Simulation summary

## ZnCd5Se6 (C2)
PBEsol results
DOS within ~0.4 eV of EF: 0.044 states/eV per atom
enthalpy of mixing ΔH_mix from the P6222 end members ZnSe and CdSe: 5.744 meV atom⁻¹

## CdMgSn (P4/nmm)
LDA results
DOS within ~0.4 eV of EF: 0.365 states/eV per atom

## ErSc3In2N6 (P3m1)
SOGGA results
remark: doubtful: the cell isn't fully relaxed
DOS within ~0.4 eV of EF: 0.458 states/eV per atom
spin polarization ratio near the Fermi energy: -93.72 %
maximum site-projected spin moment: 2.770 μB

## rock salt titanium(III) nitride
LDA results
DOS within ~0.4 eV of EF: 0.399 states/eV per atom
G_Hill: 216.2 GPa
Young's modulus (Voigt–Reuss–Hill average): 529.2 GPa
C11: 708.1 GPa
C12: 124.6 GPa
C44: 176.7 GPa
measured: shear modulus 192 GPa (cubic), Young's modulus 345 GPa, C11 625 GPa (cubic), C12 165 GPa (cubic), C44 163 GPa (cubic)